DFT results

Sr5Pb3 (space group I4/mcm); r2SCAN meta-GGA; elastic stiffness constant C11 54.2 GPa; elastic stiffness constant C12 16.1 GPa; elastic stiffness constant C13 16.7 GPa; elastic stiffness constant C33 35.7 GPa; elastic stiffness constant C44 18.4 GPa; elastic stiffness constant C66 28.1 GPa
C24H36F3NO2 (space group P1); r²SCAN+rVV10; elastic stiffness constant C44 3.7 GPa; elastic stiffness constant C55 7.7 GPa; elastic stiffness constant C66 5.2 GPa; elastic stiffness constant C14 0.7 GPa; elastic stiffness constant C15 0.1 GPa; elastic stiffness constant C16 0.8 GPa
Ni4CuZn3 (space group R-3m); r2SCAN meta-GGA (remark: elastically unstable); elastic stiffness constant C11 297 GPa; elastic stiffness constant C12 143 GPa; elastic stiffness constant C13 91.5 GPa; elastic stiffness constant C33 348 GPa; elastic stiffness constant C44 34.6 GPa; elastic stiffness constant C14 -67.6 GPa
CaTiW(PO4)3 (space group Cc); r²SCAN+U; elastic stiffness constant C46 -10.2 GPa